DFT (r2SCAN) run on HgGeSe3, ultrathin sheet (remark: doubtful) finished: vacuum work function = 6.10 eV
DFT-PBEsol run on ZrMo2S6, ultrathin sheet finished: vacuum work function = 5.87 eV
revPBE run on BiInSe2Te, ultrathin sheet finished: vacuum work function = 5.51 eV
DFT-PBEsol run on TaMo3Se8, sheet finished: vacuum work function = 5.38 eV
DFT-PBEsol run on NbMoSe4, ultrathin sheet, +0.8% in-plane biaxial strain finished: vacuum work function = 5.54 eV
DFT (r2SCAN) run on NbWS2Te2, ultrathin sheet, -0.5% in-plane biaxial strain (remark: doubtful) finished: vacuum work function = 4.90 eV
DFT (r2SCAN) run on Ca2FeO3Cl, ultrathin sheet, -2% in-plane biaxial strain finished: vacuum work function = 4.48 eV
rev-vdW-DF2 run on TiSnSe2Te2, ultrathin sheet (remark: doubtful) finished: vacuum work function = 5.16 eV
vdW-DF-cx run on V2FeO6, ultrathin sheet finished: vacuum work function = 6.66 eV
DFT-PBE run on MoZrSe4, sheet finished: vacuum work function = 5.65 eV
PBEsol+SOC run on HgSiCSe, ultrathin sheet, +1.5% in-plane biaxial strain (remark: doubtful) finished: vacuum work function = 4.37 eV
rev-vdW-DF2 run on TaMoTe4, ultrathin sheet finished: vacuum work function = 5.17 eV
DFT (r2SCAN) run on ordered PtS0.5Te0.5, ultrathin sheet, uniaxial strain of -1% parallel to the shortest primitive vector (remark: doubtful) finished: vacuum work function = 4.70 eV
DFT-PBEsol run on TiMoSe2Te2, ultrathin sheet (remark: doubtful) finished: vacuum work function = 4.82 eV
r2SCAN+rVV10 run on VGe2As, ultrathin sheet, -1% in-plane biaxial strain finished: vacuum work function = 4.62 eV
DFT (r2SCAN) run on SbTe2, ultrathin sheet finished: vacuum work function = 5.21 eV
DFT-PBE run on GeBiInTe4, ultrathin sheet, uniaxial strain of +2.4% parallel to the shortest primitive vector (remark: doubtful) finished: vacuum work function = 5.20 eV
PBEsol+U run on CoCrS2Cl2, ultrathin sheet (remark: doubtful) finished: vacuum work function = 6.13 eV
DFT-PBEsol run on TaMoS2Se2, sheet (remark: doubtful) finished: vacuum work function = 5.70 eV
PW91 run on vanadium(IV) sulfide, ultrathin sheet, -2.4% in-plane biaxial strain finished: vacuum work function = 5.49 eV
DFT-PBEsol run on WTeO6, ultrathin sheet (remark: doubtful) finished: vacuum work function = 9.54 eV
DFT (r2SCAN) run on ZrSnSe4, sheet finished: vacuum work function = 6.03 eV
DFT-PBE run on ordered W0.5Mo0.5Te2, ultrathin sheet, +0.75% in-plane biaxial strain finished: vacuum work function = 4.35 eV
DFT-PBE run on WHfSe4, ultrathin sheet finished: vacuum work function = 5.53 eV
PBE+SOC run on GeSb2Se4, sheet (remark: doubtful) finished: vacuum work function = 4.79 eV
DFT (LDA) run on carbon, ultrathin sheet, -0.5% in-plane biaxial strain finished: vacuum work function = 4.61 eV
DFT-PBEsol run on Cd2AsBr, ultrathin sheet, uniaxially strained in-plane by +0.8%, normal to a shortest lattice vector finished: vacuum work function = 4.71 eV
DFT-PBEsol run on HfNbS4, ultrathin sheet, -1% in-plane biaxial strain finished: vacuum work function = 5.54 eV
rev-vdW-DF2 run on MoReSe4, ultrathin sheet, uniaxial strain of +0.75% parallel to the shortest primitive vector finished: vacuum work function = 4.47 eV
DFT (LDA) run on CrAsSe4, ultrathin sheet, -1.5% in-plane biaxial strain finished: vacuum work function = 5.53 eV
HSE03 run on NbWTe3S, ultrathin sheet, fixed NbWSe3S cell (remark: doubtful: this k-mesh is coarse for a metal) finished: vacuum work function = 4.85 eV
PBE+rVV10L run on TiWS2Se2, ultrathin sheet finished: vacuum work function = 5.82 eV